First-principles data

With r2SCAN+rVV10, we obtain for C7H14NNaO9P2 (#2) a mean Na Bader volume of 8.3 Å3, a mean C Bader volume of 9.5 Å3, a mean P Bader volume of 3.5 Å3, a mean O Bader volume of 17.6 Å3, a mean N Bader volume of 13.4 Å3 and a mean H Bader volume of 3.6 Å3.

With GW (G₀W₀@HSE06), we obtain for InBi3O7 (#20) a calculated direct band gap of 0.62 eV, a Z(VBM) of 0.66 and a renormalisation factor Z at the conduction-band minimum of 0.67.

Calculations on GaIrTiMg (#216) with r2SCAN yield a shear modulus μ of 63.3 GPa, an elastic modulus of 168 GPa, a Poisson's ratio of 0.33, a crystal density of 9.30 g/cm^3, a bulk modulus of 162 GPa and an A^U of 3.5.

With r2SCAN, we obtain for Pt9Mg2Y (#123) an electric field gradient (EFG) V_zz at yttrium nuclei of -0.28 ×10²¹ V/m², an EFG asymmetry (Y) of 0.00, an electric field gradient (EFG) V_zz at magnesium nuclei of -0.11 ×10²¹ V/m², an EFG asymmetry (Mg) of 0.00, a magnitude of the Mg quadrupole coupling constant of 0.526 MHz and a highest NQR transition frequency for Mg of 0.158 MHz.

With r2SCAN, we obtain for GaCoMg2Ba (#123) a ⟨q_Bader⟩(Ba) of 0.98 e, a ⟨q_Bader⟩(Mg) of 1.19 e, a ⟨q_Bader⟩(Co) of -2.74 e and a ⟨q_Bader⟩(Ga) of -0.62 e.

Calculations on Ba2LaIrO6 (P42/m) with r2SCAN yield a stiffness matrix element C16 of 8.3 GPa.

With r2SCAN, we obtain for Al4Zn3PdY2 (#115) a 450 nm reflectance of 53 %, a 550 nm reflectance of 53 %, a 633 nm reflectance of 53 % and a 650 nm reflectance of 53 %.

Calculations on Y2LaCa (#99) with r2SCAN yield a ⟨q_Bader⟩(Ca) of 0.93 e and a ⟨q_Bader⟩(La) of -0.47 e.